Simulation summary

TlRh(CO3)2 (R-3) | r2SCAN | NN C–O separation 1.29 Å | NN Rh–O separation 2.04 Å | NN Tl–O separation 2.82 Å
TlPbI2Br (Cmcm) | HSE06 | computed smallest direct band-gap energy E_g,dir 3.03 eV | computed fundamental gap including spin–orbit effects 2.12 eV | computed SOC-corrected minimum direct gap 2.12 eV